First-principles data

We ran WC on the tetragonal ScYN2 (110) surface (P4/mmm) (7.1 Å film) (remark: doubtful: it includes the strain energy of another functional's geometry) and found that its surface energy is 1.12 J m⁻². We ran DFT (PBE) on the rutile VO2 (100) surface (P4_2/mnm) (9.1 Å film) and found that its surface energy is 0.59 J m⁻². We ran PET-OMAD-S+D3(BJ) (machine-learned potential) on the ilmenite SnCdO3 (11-20) surface (5.5 Å film) and found that its surface energy is 1.40 J m⁻². When the rhombohedral ordered Cd0.5Hg0.5S (11-20) surface (R3m) (6.2 Å film) is calculated with DFT (PBEsol), the surface energy is 0.36 J m⁻². We ran MACE-MPA-0 (machine-learned potential) on the trigonal ordered Mg0.25Hg0.25Zn0.5O (11-20) surface (P3m1) (5.0 Å film) and found that its surface energy is 0.72 J m⁻². We ran PET-OMAD-S (machine-learned potential) on the rhombohedral ordered InP0.5Sb0.5 (11-20) surface (R3m) (8.9 Å film) and found that its surface energy is 0.44 J m⁻². We ran DFT (PBE) on the 1T-NiTe2 (10-10) surface (P-3m1) (16.6 Å film) and found that its surface energy is 0.45 J m⁻². When the orthorhombic ordered Hf1.5Ti0.5N (010) surface (Amm2) (11.2 Å film) is calculated with DFT (PBEsol), the surface energy is 2.58 J m⁻².